Computed values

Compound, Space group, Case, Functional, Average DOS within approximately ±0.2 eV of the Fermi level [states/eV per atom]
SnSi2, Imma, at 3 GPa, revPBE, 0.142
Ti3MoCN3, Amm2, -, DFT-LDA, 0.346